{"formula": "low-density a-InGaZnO4 (ρ = 4.75 g/cm³)", "case": "Zn atom (bonded to 3 O at 1.91 to 1.95 Å), defect-free quenched configuration #8", "xc": "r2SCAN with semicore states", "remark": "such values missed their lab check; a learned potential made the glass", "quadrupole coupling C_Q of ⁶⁷Zn [MHz]": 47.8}